With AK13, we obtain for a N_O center (5-fold site) in orthorhombic CsIO3 [Pmn21] (1 out of 18) a net magnetic moment of the simulation cell (spin only) of 1.001 Bohr magnetons and a largest atomic spin magnetic moment of 0.601 Bohr magnetons.

With r2SCAN, we obtain for trigonal MoAlN2(11-20) [P3m1] (d_slab = 4.5 Å) a nearest-neighbor distance averaged over all atoms of 1.863 Å, a z_max − z_min of the slab's atomic positions of 3.206 Å and a minimum distance between any two atoms of 1.815 Å.

Calculations on Sn6GeSi5 [Pm] with optB88-vdW yield a mean density of states in a window of roughly ±0.4 eV centred on E_F of 0.066 states/eV per atom.

Calculations on RhNiSi4 [R-3m] with r2SCAN yield an E_f of -0.43 eV/atom.

Calculations on Pd5AgP [P4/mmm] with rMS-RPBEl yield a mean density of states in a window of roughly ±0.4 eV centred on E_F of 0.571 states/eV per atom.

With LDA, we obtain for rhombohedral ordered Hf1.5Zr0.5CN [R3m] a mean density of states in a window of roughly ±0.4 eV centred on E_F of 0.235 states/eV per atom.

With LDA, we obtain for a thin (001)-oriented layer of TiPtAu (slab thickness of about 8 Å, indexed in the ordered cell, Au atoms nearest the surface replaced with Cu) a mean density of states in a window of roughly ±0.2 eV centred on E_F of 1.042 states/eV per atom.

With HSE06, we obtain for a Se_Te center (site 4 of 4) in orthorhombic NbMo2ReTe8 [Pmm2] (1 out of 32) (remark: doubtful: it includes the strain energy of another functional's geometry) a ΔE_sub of -0.53 eV.

With HSE06, we obtain for an ultrathin sheet of CaMgP2Se6 a calculated widest gap in the density of states around E_F of 3.100 eV and a calculated energy gap between occupied and unoccupied states of 3.100 eV.

With r2SCAN, we obtain for tetragonal LiAlSe2 [I-42d] an E_f of -1.27 eV/atom.

Calculations on the (010) surface of lithium azide (LiN3) [C2/m] (6.6 Å film) with HSE06 yield a nearest-neighbor distance averaged over all atoms of 1.401 Å, a z_max − z_min of the slab's atomic positions of 5.134 Å and a minimum distance between any two atoms of 1.163 Å.

With HSE06+D3(BJ), we obtain for triclinic MgC5P2H16O9Cl2 [P-1] a calculated widest gap in the density of states around E_F of 6.282 eV and a calculated energy gap between occupied and unoccupied states of 6.282 eV.